Simulation summary

crystal; space group; case; functional; remark; result
adsorbate-free Ir(111) surface; -; ordered monolayer of the thiol C8H18S (R-SH → RS* + ½ H2, R = octyl), molecules packed at 3.93 per nm², 1 to a cell; r2SCAN+rVV10 on rev-vdW-DF2 geometries; "this kind of calculation missed its lab check; such changes were mostly too negative"; change in work function on coating -1.97 eV
the aqueous oxidation of the Si-Si bond of Si(SiH3)F2-SiH3 (a cluster model of silicon) by Cl2; -; 3 further explicit waters, etchant at 1 mol/L, an alternative to the lowest path found, one-step oxidation; ωB97M-V/SMD//B3LYP-D4; this method missed its lab check; Gibbs energy barrier at 25 °C (largest rise from the reactants or any minimum reached first) 70.2 kJ/mol
amorphous InGaZnO4 (cooled at 270 K/ps); -; O atom (bonded to 1 In and 3 Zn at 1.94 to 2.22 Å), defect-free, quenched sample 5; r2SCAN with semicore states; "such values missed their lab check; a learned potential made the glass; the sign means little, as η is near 1"; quadrupole coupling C_Q of ¹⁷O -1.54 MHz
Cl atom transfer from adsorbed AlCl2I to the Al-terminated θ-CuAl2(001) surface, leaving AlClI*; -; -; rev-vdW-DF2; this method puts whole depositions too far uphill; reaction energy (each species adsorbed separately) 0.09 eV
near-interfacial silicon vacancy in a SiO2/Si0.75Ge0.25 heterostructure ((001) orientation, Si0.75Ge0.25 strained in plane to match silicon); -; 2.0 Å into the Si0.75Ge0.25 from interface 2, at a site bonded to 4 Si, Fermi level at the VBM of Si0.75Ge0.25, against Si; HISS; "one site in one model; a nearby site is lower; a lower state of another sort isn't counted; includes a wider rearrangement of the stack; the carrier is trapped on other atoms nearby; not converged with the cell's size; not checked against measurements"; formation energy (charge +1) 3.79 eV
clean Ni(100) surface after uptake of 1.0 H atoms/nm²; -; 0.96 nm² supercell; rev-vdW-DF2//r2SCAN+rVV10; r2SCAN+rVV10 missed its lab check on level shifts; "work function 5.21 eV; change in work function from the unmodified surface 0.01 eV"
O interstitial in an amorphous SiO2 stack between TiN(001) electrodes with 1.7 nm⁻² excess O; -; 2.0 Å from the outermost atomic plane of the electrode at interface 1, 8.6×10¹³ cm⁻²; DFT-r2SCAN; "one site in one model; only its sign was checked against measurements"; shift of the electron barrier (positive if the effective work function rises) 0.38 eV
amorphous indium gallium zinc oxide (In:Ga:Zn = 5:1:3 in atomic ratio) with interstitial hydrogen; -; charge state +1, H forms a hydroxyl on an O with two In neighbours (2.18, 2.20 Å) and one Zn (2.38 Å), nearest other O 1.68 Å from H; DFT-r2SCAN; "a learned potential made the glass; this method's wavenumbers just missed their lab check"; "harmonic O-H stretch wavenumber 3042 cm-1; O-H bond length 0.998 Å; Bader charge of H 0.59 e"
gaseous CoH2F⁻; -; quartet, anion of: fluorodihydridocobalt; ωB97X-D3(BJ); a structure keeps a stray imaginary mode; "harmonic wavenumber (mode 2 of 6 in ascending order) 363 cm-1; harmonic wavenumber (mode 3 of 6 in ascending order) 498 cm-1; harmonic wavenumber (mode 4 of 6 in ascending order) 581 cm-1; harmonic wavenumber (mode 5 of 6 in ascending order) 1403 cm-1; harmonic wavenumber (mode 6 of 6 in ascending order) 1433 cm-1"
ordered Hf0.5Zr0.5O2; Pc, No. 7; vacant Zr site (VZr), polar orthorhombic phase, Hf and Zr in alternate (001) planes, charge -1, spin 1/2, about C1 symmetry, nucleus: Zr with 7 O at 2.09 to 2.32 Å, 2.98 Å from the atom with the most spin; DD-PBE0 on HSE06 geometries; "the state is in doubt; the isotropic part is numerically unsure by about 3 MHz; the isotropic part lacks core polarization"; isotropic ⁹¹Zr hyperfine coupling a -18.7 MHz
amorphous HfAl2O5; -; reaction Al-O + NH3 → Al-NH2 + H-O of one molecule with one Al-O bond, at one 1.85 Å bond picked as typical, with the attacked Al bonded to 5 O, and the leaving O to 3 Al at angles of 100° and 131° to the bond; transition-state theory on r2SCAN+rVV10; "not checked against measurements; a learned potential made the glass; other bonds change too; may be several orders of magnitude too high; the search is unsure in glasses with a metal; rough, as the saddle's unstable mode wasn't resolved; no tunnelling or back reaction"; log10 of the rate per bond in s⁻¹ (in equilibrium with the gas at 1 bar, 25 °C) -40.6
gas-phase reaction Pt(CH3)3Cp → Pt(CH3)2Cp + CH3; -; -; rev-vdW-DF2//PBE0-D3(BJ); not checked against measurements; reaction enthalpy at 298 K 218.9 kJ/mol
reaction Al(N(CH3)2)(CH3)* → Al(CH3)* + N(CH3)2* on Mo(321); -; -; rev-vdW-DF2; -; "Al-N distance in the transition state (breaking bond) 2.33 Å; magnitude of the transition state's imaginary frequency (rigid slab) 125 cm-1; net Bader charge on the adsorbate in the transition state 0.03 e; zero-point correction to the forward barrier -0.01 eV"
gaseous IrO3⁻; -; triplet, anion of: iridium trioxide; ωB97X-D3(BJ); -; "harmonic wavenumber (mode 1 of 6 in ascending order) 243 cm-1; harmonic wavenumber (mode 2 of 6 in ascending order) 288 cm-1; harmonic wavenumber (mode 3 of 6 in ascending order) 290 cm-1; harmonic wavenumber (mode 4 of 6 in ascending order) 906 cm-1; harmonic wavenumber (mode 5 of 6 in ascending order) 907 cm-1; harmonic wavenumber (mode 6 of 6 in ascending order) 971 cm-1"
alpha-quartz SiO2; -; P atom occupying a Si lattice site neighboring a P atom occupying a Si lattice site (PSi–PSi), charge +1, spin 1/2, about C1 symmetry, nucleus: P with 4 O at 1.56 to 1.93 Å, part of the defect and with the most spin; DFT-HSE06; this charge is never the stable one; "net spin on the atom (in its Voronoi cell) 0.537 electrons; net s spin on the atom (in its PAW sphere) 0.165 electrons; net p spin on the atom (in its PAW sphere) 0.205 electrons; net d spin on the atom (in its PAW sphere) 0.025 electrons"
hexagonal La2O3; -; C atom occupying a La lattice site (CLa); DFT-HSE06; "a further charge may be stable; this method missed its lab check"; "highest stable charge 1 e; lowest stable charge -1 e"
the gas-phase dissociative ionization e⁻ + SbOCl2 → SbCl2 + O⁺ + 2 e⁻; -; -; CCSD(T)//ωB97X-D3(BJ); not checked against measurements; thermochemical threshold energy at 0 K 16.45 eV
Si dangling bond (backed by two Si and one Ge) with added OH near the interface of HfO2/SiO2 on Si0.75Ge0.25(001) strained to Si; -; distance into Si0.75Ge0.25 from interface 1: 0.5 Å (upper (001) face of Si0.75Ge0.25, SiO2 overlayer); HISS; "one site in one model; the site was built around H, so may be tight; a lower structure may be missing; not checked against measurements"; "passivation reaction energy (negative if exothermic) exchanging atoms with O2 molecules and H2 molecules (Fermi level at mid-gap of Si0.75Ge0.25) -4.51 eV; passivation reaction energy (negative if exothermic) from H2O, releasing 1/2 H2 (Fermi level at mid-gap of Si0.75Ge0.25) -1.76 eV"
bare W(110) slab; -; "O atom (bonded to H and C, and to W of the surface; donating an H bond to O) of intact adsorbed acetylacetone (enol), surface coverage 0.88 nm⁻²"; RPBE ΔSCF on r2SCAN+rVV10 geometries; its lab check passed, but had no case like this; core-level O 1s binding energy (from the Fermi level, calibrated to one measured line) 532.81 eV
clean Cu2O(111) surface; -; ordered monolayer of the carboxylic acid C12H22O2 (R-COOH → RCOO* + H*, R = undec-10-enyl, H* on a surface anion), molecules packed at 4.84 per nm², 3 to a cell; optB88-vdW on rev-vdW-DF2 geometries; "not checked against measurements; a non-stoichiometric surface may be more stable; not every molecule is bonded to the surface; protons moved, so the layer isn't quite the equation's product; includes a rearrangement of the surface"; reaction energy per molecule (from the uncoated surface and the gas, negative if favourable) -2.57 eV
diamond cubic Si; -; interstitial N atom neighboring a C substitutional (N_i–C_Si), charge +1, Cs symmetry, local vibrational mode: the 5th highest of 5; DFT-r2SCAN; -; "share of the mode's kinetic energy (on the defect's C) 0.72; share of the mode's kinetic energy (on a Si 2.02 Å from the defect's C, the higher in share of 2 such) 0.09; share of the mode's kinetic energy (on a Si 2.02 Å from the defect's C, the lower in share of 2 such) 0.08; share of the mode's kinetic energy (on a Si 2.05 Å from the defect's C) 0.04; angle of the motion from a ⟨110⟩ direction (for the defect's C) 1 degrees"
Ru; P6_3/mmc, No. 194; impurity-diffusion jump of one zirconium atom into a neighboring ruthenium vacancy, 2.64 Å hop along (0.33, 0.67, 0.5) in fractional coordinates; DFT-PBEsol; not checked against measurements; energy barrier 0.42 eV
cleavage of the Si–O bond by aqueous OH⁻ in the Si(OH)3-OSiH3 cluster model of SiO2; -; explicit solvation by 3 further H2O, 1 mol dm⁻³ etchant, by an associative mechanism; r2SCAN-D4/SMD//B3LYP-D4; "this method missed its lab check; the change with temperature is unreliable"; log10 of the Eyring rate per bond in s⁻¹ (80 °C, 1 mol/L of etchant) 4.1
the aqueous reaction Si(NH2)3(OSiH3) + H2O → Si(OH)(NH2)3 + SiH3(OH); -; undissociated molecules at 1 mol/L in pure water, no explicit solvent; ωB97M-V/SMD//B3LYP-D4; checked against only a few measurements; "Gibbs energy of reaction at 25 °C 6.8 kJ/mol; electronic energy of reaction 20.9 kJ/mol"
amorphous In-Ga-Zn oxide (In:Ga:Zn = 3:1:1); -; "O atom (bonded to 4 In; 3.26 Å from the defect) at interstitial H (charge +1; as a hydroxyl; nearest metals In at 2.6 Å, In at 2.6 Å, In at 3.0 Å, Ga at 3.2 Å and In at 3.8 Å)"; DFT-r2SCAN; "not checked against measurements; a learned potential made the glass; without the cell's charged background, about 0.2 eV higher per unit of positive charge; with the core hole its sign may differ"; "initial-state O 1s binding-energy shift (relative to its element's mean in the defect-free film) 0.07 eV; initial-state O 1s binding-energy shift (relative to the same atom without the defect) 0.28 eV"
wurtzite ZnO; -; interstitial N atom (N_i), Cs-symmetric defect, net charge 0; RPBE at r2SCAN's lattice; -; bond length N-O (at the defect) 1.373 Å
single Sn atom on free-standing monolayer 1H-WSe2 with a single W vacancy; -; landing site for approach from below; r2SCAN+rVV10; this method missed its lab check; height above the sheet's mid-plane -2.95 Å
aqueous conversion of [Hf(C3H2O4)(OH)2(H2O)4] (dodecahedral, singlet, ligand bound by 2 carboxyl O) to [Hf(C3H2O4)(OH)2(H2O)2] (octahedral, singlet, ligand bound by 2 carboxyl O); -; "balanced by liquid water; ligand, in any protonation state: malonate"; ωB97M-V/SMD//B3LYP-D4 with 12 explicit outer waters and a learned potential's vibrations; "not checked against measurements; unsure by about 10 kJ/mol"; standard Gibbs energy change at 25 °C 11.0 kJ/mol
polar orthorhombic (Pca21) ZrO2 with Cr on 6.25% of the cation sites and compensating vacancies on 1.56% of the O sites; -; stress-free, one quasi-random Zr30Cr2O63 cell, uniform polarization reversal through the tetragonal structure; DFT-r2SCAN; not checked against measurements; "energy of the reversed state relative to the start, with the dopants left in place 27.9 meV per formula unit; spontaneous polarization (half the charge switched along c) 44.4 μC/cm²"
hydroxylated anatase TiO2(001), with 4.7 terminal OH per nm²; -; "C atom (in C9H21O6Ti; bonded to 2 O and 2 C) of the adsorbed product of the step O-Ti(OiPr)3* + O3 → O-Ti(OiPr)2(OCMe2-OOOH)* (earlier: Ti(OiPr)4 binds at O-H and loses OiPr as iPrOH), coverage 0.78 per nm²"; HSE06 ΔSCF on r2SCAN+rVV10 geometries; "its lab check passed, but had no case like this; the real surface's full reconstruction is left out; the product may have lower forms"; core-level C 1s binding energy (from the vacuum level of the adsorbate-free surface, calibrated to one measured line) 293.30 eV
Pd5In3; Pbam; r2SCAN structure, axes c < a < b; HSE06 + Boltzmann transport with a constant mean free path; "the same calculation in r2SCAN missed its lab check; the mean Hall coefficient's sign depends on the scattering that is assumed"; "ordinary weak-field Hall coefficient at 295 K (negative if electron-like) (field along a) -1.70 ×10⁻¹⁰ m³/C; ordinary weak-field Hall coefficient at 295 K (negative if electron-like) (field along b) -3.79 ×10⁻¹⁰ m³/C; ordinary weak-field Hall coefficient at 295 K (negative if electron-like) (field along c) -0.321 ×10⁻¹⁰ m³/C; ordinary weak-field Hall coefficient at 295 K (negative if electron-like) (averaged over directions) -1.94 ×10⁻¹⁰ m³/C"
Si0.5Ge0.5(100)-(2×1), with one Cl on each dimer atom, after replacing 1.6 Cl per nm² by F; -; reaction Cl(surface) + 1/2 F2(g) → F(surface) + 1/2 Cl2(g), 1.23 nm² supercell; HSE06//r2SCAN+rVV10; "r2SCAN+rVV10 missed its lab check on metals; one random arrangement of the alloy"; mean reaction energy (from zero up to this coverage) -2.13 eV